With HISS + transition-state theory with a kT/h prefactor, we obtain for regular In-O bond near the a-Al2O3/a-InGaZnO4 interface (3.3 Å into the amorphous InGaZnO4 from interface 2, total charge 0, reaction: In-O + HF → In-F + H-O) (remark: one path at one site in one model; a higher saddle may be missing; more than one step, with one saddle converged; no saddle lies above both ends; not checked against measurements) a log10 of the zero-point-corrected reverse rate per second (at 125 °C) of 2.5 and a log10 of the zero-point-corrected reverse rate per second (at 400 °C) of 7.0. Calculations on BHBr on Mo(110) with r2SCAN+rVV10//rev-vdW-DF2 (remark: the same calculation in rev-vdW-DF2 missed its lab check) yield a formation energy (against BH3(g), HBr(g) and H2(g)) of -3.30 eV. With HSE06 on r2SCAN geometries, we obtain for Fe_Ga at the As core of the 30° Shockley partial dislocation in GaAs in F-43m (Burgers vector 1/6⟨112⟩, line along ⟨110⟩, glide plane (111), core structure: glide set, with its core atoms paired along the line, one defect per 16.0 Å of line) (remark: not checked against measurements) a most stable charge state (at the core, Fermi level at mid-gap) of -1 e, a most stable charge state (in the bulk, Fermi level at mid-gap) of -1 e and a transition level above the bulk valence band (0/-1, in the bulk) of 0.36 eV. Calculations on the (N_O–Al_Zn) defect complex in InGaZnO4 in P2/m (Ga and Zn ordered in rows, charge +1, spin 1/2, on the O site with 2 Ga and 2 Zn at a mean 2.03 Å, about Cs symmetry, nucleus: Al with 4 O at 1.79 to 2.22 Å and 1 N at 1.91 Å, part of the defect, 1.91 Å from the atom with the most spin) with HSE06 (remark: the isotropic part lacks core polarization) yield an isotropic ²⁷Al hyperfine coupling a of -33.0 MHz and an axial ²⁷Al hyperfine coupling b (A∥ = a + 2b) of 0.89 MHz. With r2SCAN+rVV10//rev-vdW-DF2, we obtain for the CH3C(CH2)CHC(CH3)CH2O* + O* → CH3C(CH)CHC(CH3)CH2O* + OH* step on the (10-11) surface of Ru (remark: the same calculation in rev-vdW-DF2 missed its lab check) an activation barrier from the separately adsorbed reactants of 1.40 eV. With r2SCAN, we obtain for an O atom (bonded to 3 In and 1 Ga at 2.00 to 2.34 Å) in amorphous In-Ga-Zn-O (In:Ga:Zn = 3:1:1) (quenched structure 4, no defects) (remark: such values missed their lab check; a learned potential made the glass; the sign means little, as η is near 1) a quadrupole coupling C_Q of ¹⁷O of -1.07 MHz and a field-gradient asymmetry η of 0.94. With ωB97M-V//ωB97X-D3(BJ), we obtain for the gas-phase electron-impact dissociative ionization RuBr2(CO) + e⁻ → CO⁺ + RuBr2 + 2e⁻ (remark: not checked against measurements) a thermochemical threshold energy at 0 K of 15.43 eV. Calculations on interstitial Cu in Cu2Al3 in P-3m1 with r2SCAN (remark: this method missed its lab check on diffusion in compounds; a lower path may exist) yield a migration barrier (along c) of 1.90 eV and an activation energy of diffusion, formation plus migration (along c, stoichiometric crystal at 300 °C) of 2.31 eV. Calculations on the reaction cyclo[CCHCHCHCH]* → cyclo[CCCHCHCH]* + H* on Si-terminated C49-TiSi2(021) (axes a < c < b) with rev-vdW-DF2 (remark: not checked against measurements) yield a reaction energy (each species adsorbed separately) of -0.40 eV. Calculations on the gas-phase ion-pair formation e⁻ + GaMe(PH3) → Ga(PH3)⁺ + CH3⁻ + e⁻ with ωB97M-V//ωB97X-D3(BJ) (remark: not checked against measurements) yield a thermochemical threshold energy at 0 K of 7.87 eV. With PBEsol, we obtain for wurtzite GaN with B on 2.08% of the cation sites (stress-free, one quasi-random Ga47BN48 cell, uniform polarization reversal through the layered hexagonal structure) (remark: the same calculation in r2SCAN+rVV10 missed its lab check; real films switch at far lower fields) an intrinsic coercive field from the path's steepest slope (forward) of 36.3 MV/cm and an intrinsic coercive field from the path's steepest slope (backward) of 36.2 MV/cm. Calculations on dicarbonyl(cyclopentadienyl)(ethyl)ruthenium adsorbed on a full inhibitor layer of acetic acid (bound by AcOH + NH2* → C2H3O2* + NH3; 4.3 per nm²), less one molecule per cell, on a-Si3N4 with 4.3 NH2/nm² and 4.3 NH/nm² (1.16 nm² of surface per supercell) with r2SCAN+rVV10 (remark: not checked against measurements; one patch of a glass that a learned potential made; the slab has a lower form) yield a molecular adsorption energy (negative if bound) of -0.86 eV.